formula	symmetry	system	method	computed band gap [eV]	measured
Mg4PtZnGe2	P-6m2	-	BEEF-vdW	0.0	-
stannite CZGeSe	I4̄2m, no. 121	lattice fixed to that of Cu₂ZnSnSe₄	HSE06	0.6	unstrained Cu2ZnGeSe4 (phase not stated): band gap 1.6 eV (direct)
Br5 Li3 Tl2	C2/m, no. 12	under biaxial strain of +1% in the (001) plane	DD-r²SCANH+SOC	4.8	-
In4 N3 P1	I4̄2m, no. 121	-	PBEsol	0.0	-